Compound	Space group	Case	Functional	Remark	Result
low quartz (SiO$_{2}$)	-	S-Mg pair ($\mathrm{S_{O}}$–$\mathrm{Mg_{Si}}$), charge +2, atom: S with 2 O at 1.60 to 1.61 Å and 1 Si at 2.45 Å, part of the defect	r2SCAN ΔSCF	such values missed their lab check, which had only other elements	core-level S 2p binding-energy shift (relative to S on O's site at charge 0) 6.42 eV; initial-state part of the S 2p shift (relative to S on O's site at charge 0) 6.50 eV; final-state (screening) part of the S 2p shift (relative to S on O's site at charge 0) -0.08 eV
molybdenite (MoS$_{2}$)	P6$_{3}$/mmc, No. 194	Mo-site Ti ($\mathrm{Ti_{Mo}}$), 2H polytype, at the measured lattice, charge -2, atom: S with 1 Ti at 2.40 Å and 2 Mo at 2.41 Å, 2.4 Å from the defect	HSE06 ΔSCF on r2SCAN geometries	such values missed their lab check, which had only other elements	core-level S 2p binding-energy shift (relative to the perfect crystal) -1.37 eV